Computed values

Q: What does LAK on r2SCAN geometries give for an O atom (bonded to 2 In, 1 Ga and 1 Zn; 2.79 Å from the defect) at an O vacancy holding one H (charge -1; as H on metal; the missing O was bonded to 1 In, 2 Ga and 1 Zn; nearest metals Ga at 1.8 Å, Ga at 2.1 Å, In at 2.3 Å, Zn at 2.4 Å and In at 3.7 Å) in amorphous InGaZnO4 (remark: such values missed their lab check; a learned potential made the glass; metals trap two of the electrons, and in HSE06 such forms are almost never as stable as charge +1)?
A: The C_Q(¹⁷O) is 2.50 MHz.

Q: What does HSE06 on r2SCAN geometries give for an O atom (bonded to 2 In and 1 Ga; 2.92 Å from the defect) at interstitial H (charge -1; as H on metal; nearest metals Ga at 1.6 Å, Ga at 2.4 Å, Ga at 2.7 Å, Ga at 2.8 Å and Zn at 3.4 Å) in amorphous 1:2:1 indium-gallium-zinc oxide (remark: such values missed their lab check; a learned potential made the glass; usually not the lowest form at this charge)?
A: The C_Q(¹⁷O) is 6.33 MHz.

Task: estimate the r²SCAN result for an O atom (bonded to 2 In, 1 Ga and 1 Zn; 3.03 Å from the defect) at interstitial H (charge -1; as H on metal; nearest metals In at 1.9 Å, In at 2.0 Å, Ga at 2.8 Å, Ga at 3.0 Å and In at 3.5 Å) in amorphous 3:2:1 indium-gallium-zinc oxide (remark: such values missed their lab check; a learned potential made the glass; the structure isn't a minimum in HSE06; usually not the lowest form at this charge).
Answer: C_Q(¹⁷O) -3.95 MHz and electric field gradient asymmetry parameter 0.25

Q: What does r²SCAN give for an O atom (bonded to 4 In; 3.77 Å from the defect) at an O vacancy holding one H (charge -1; as H on metal; the missing O was bonded to 2 In and 1 Zn; nearest metals Zn at 1.8 Å, In at 2.1 Å, In at 2.3 Å, In at 3.3 Å and In at 3.4 Å) in amorphous In-Ga-Zn oxide (In:Ga:Zn = 2:1:3) (remark: such values missed their lab check; a learned potential made the glass; metals trap two of the electrons, and in HSE06 such forms are almost never as stable as charge +1; includes a lasting rearrangement of the glass; the sign means little, as η is near 1)?
A: The C_Q(¹⁷O) is 1.71 MHz and the electric field gradient asymmetry parameter is 0.97.

Q: What does HSE06 on r2SCAN geometries give for an O atom (bonded to 2 In, 1 Ga and 1 Zn; to 2 In and 1 Zn without the defect; 2.78 Å from the defect) at an O vacancy (charge 0; the missing O was bonded to 2 In and 1 Ga; nearest metals Ga at 1.4 Å, In at 1.8 Å, In at 2.3 Å, Zn at 2.7 Å and Zn at 3.4 Å) in amorphous 4:2:3 indium-gallium-zinc oxide (remark: such values missed their lab check; a learned potential made the glass)?
A: The C_Q(¹⁷O) is -2.86 MHz.

Q: What does r²SCAN give for an O atom (bonded to 1 In and 2 Ga; to 2 In and 1 Ga without the defect; 2.46 Å from the defect) at interstitial H (charge -1; as H on metal; nearest metals In at 1.8 Å, In at 2.2 Å, Ga at 2.9 Å, In at 3.0 Å and Zn at 3.7 Å) in amorphous In-Ga-Zn oxide (In:Ga:Zn = 3:1:1) (remark: such values missed their lab check; a learned potential made the glass; usually not the lowest form at this charge; includes a lasting rearrangement of the glass)?
A: The C_Q(¹⁷O) is 5.08 MHz and the electric field gradient asymmetry parameter is 0.63.

Q: What does r²SCAN give for an O atom (bonded to 3 In and 1 Ga; 3.45 Å from the defect) at an O vacancy holding one H (charge -1; as H on metal; the missing O was bonded to 3 In; nearest metals In at 1.7 Å, In at 1.9 Å, In at 2.4 Å, Ga at 3.4 Å and In at 3.4 Å) in amorphous oxide of In and Ga in the atomic ratio 1:1 (remark: such values missed their lab check; a learned potential made the glass; metals trap two of the electrons, and in HSE06 such forms are almost never as stable as charge +1)?
A: The C_Q(¹⁷O) is 3.13 MHz and the electric field gradient asymmetry parameter is 0.88.

Q: What does LAK on r2SCAN geometries give for an O atom (bonded to 3 In and 1 Ga; 3.40 Å from the defect) at an O vacancy (charge +2; the missing O was bonded to 3 In; nearest metals In at 1.7 Å, In at 2.3 Å, In at 2.4 Å, In at 3.1 Å and In at 3.3 Å) in amorphous 10:1:1 indium-gallium-zinc oxide (remark: such values missed their lab check; a learned potential made the glass; includes a lasting rearrangement of the glass)?
A: The C_Q(¹⁷O) is -2.10 MHz.